Cd<sub>3</sub>Zn<sub>3</sub>S<sub>2</sub>Se<sub>4</sub> [P3m1, #156]
functional: PBEsol
direction-averaged hole mass m<sub>h</sub> (harmonic mean): 0.332 m0
Voigt–Reuss–Hill shear modulus: 20.45 GPa
Hill-averaged Young's modulus: 55.13 GPa
stiffness matrix element C11: 87.67 GPa
stiffness matrix element C12: 47.51 GPa